DFT results

We ran r²SCAN+rVV10 on monoclinic SbAsP2 in Cm, no. 8 (calculated at 300 K) and found that its κ_L is 10 W/(m·K), its phonon thermal conductivity of the isotopically pure crystal is 10 W/(m·K), its lattice thermal conductivity of a polycrystal with 100 nm grains is 6.0 W/(m·K), its lattice thermal diffusivity α_L is 6.4 mm²/s, its constant-volume volumetric heat capacity ρc_v is 1.61 MJ/(m³ K) and its heat-capacity-weighted anharmonic phonon linewidth as a percentage of frequency is 0.66.

When scheelite-type ZrSiO4 (calculated at 600 K) is calculated with DFT (r2SCAN), the κ_L is 7.9 W/(m·K), the phonon thermal conductivity of the isotopically pure crystal is 8.0 W/(m·K), the lattice thermal conductivity of a polycrystal with 100 nm grains is 6.1 W/(m·K), the lattice thermal diffusivity α_L is 2.1 mm²/s, the constant-volume volumetric heat capacity ρc_v is 3.70 MJ/(m³ K) and the heat-capacity-weighted anharmonic phonon linewidth as a percentage of frequency is 1.9.

We ran DFT (r2SCAN) on rhombohedral CsIO3 in R3m, no. 160 (calculated at 300 K) and found that its κ_L is 1.1 W/(m·K), its phonon thermal conductivity of the isotopically pure crystal is 1.1 W/(m·K), its lattice thermal conductivity of a polycrystal with 100 nm grains is 0.96 W/(m·K), its lattice thermal diffusivity α_L is 0.67 mm²/s, its constant-volume volumetric heat capacity ρc_v is 1.66 MJ/(m³ K) and its heat-capacity-weighted anharmonic phonon linewidth as a percentage of frequency is 6.0.

When rhombohedral Bi3ScS6 in R-3, no. 148 (calculated at 300 K) is calculated with r²SCAN+rVV10, the a-axis phonon thermal conductivity κ_ph is 1.4 W/(m·K), the lattice contribution to the b-axis thermal conductivity is 1.4 W/(m·K) and the c-axis lattice thermal conductivity is 1.2 W/(m·K).

We ran DFT (r2SCAN) on monoclinic CaGe2O5 (calculated at 300 K) and found that its κ_L is 7.1 W/(m·K), its phonon thermal conductivity of the isotopically pure crystal is 7.1 W/(m·K), its lattice thermal conductivity of a polycrystal with 100 nm grains is 5.1 W/(m·K), its lattice thermal diffusivity α_L is 2.7 mm²/s, its constant-volume volumetric heat capacity ρc_v is 2.65 MJ/(m³ K) and its heat-capacity-weighted anharmonic phonon linewidth as a percentage of frequency is 2.0.

We ran r²SCAN+rVV10 on hexagonal Nb3Te4 in P63/m, no. 176 (calculated at 600 K) (remark: metallic, and in good metals electrons carry most of the heat; by r2SCAN, their part is 1.6 W/(m K) at 300 K; the lattice part leaves out scattering by electrons, so may be too high) and found that its κ_L is 1.6 W/(m·K), its phonon thermal conductivity of the isotopically pure crystal is 1.6 W/(m·K), its lattice thermal conductivity of a polycrystal with 100 nm grains is 1.2 W/(m·K), its lattice thermal diffusivity α_L is 1.0 mm²/s, its constant-volume volumetric heat capacity ρc_v is 1.57 MJ/(m³ K) and its heat-capacity-weighted anharmonic phonon linewidth as a percentage of frequency is 2.9.

We ran r²SCAN+rVV10 on monoclinic CdZnSe2 in Cm, no. 8 (calculated at 300 K) and found that its κ_L is 4.9 W/(m·K), its phonon thermal conductivity of the isotopically pure crystal is 5.0 W/(m·K), its lattice thermal conductivity of a polycrystal with 100 nm grains is 2.7 W/(m·K), its lattice thermal diffusivity α_L is 3.1 mm²/s, its constant-volume volumetric heat capacity ρc_v is 1.57 MJ/(m³ K) and its heat-capacity-weighted anharmonic phonon linewidth as a percentage of frequency is 2.0.

We ran r²SCAN+rVV10 on trigonal Cs3RbK2Bi2 in P3m1, no. 156 (calculated at 300 K) and found that its a-axis phonon thermal conductivity κ_ph is 0.40 W/(m·K), its lattice contribution to the b-axis thermal conductivity is 0.40 W/(m·K) and its c-axis lattice thermal conductivity is 0.44 W/(m·K).